Calculated properties

Crystal, Space group, Functional, Density of states at the Fermi level [per eV per atom]
LaSrN2, C2/m, r²SCAN, 0.20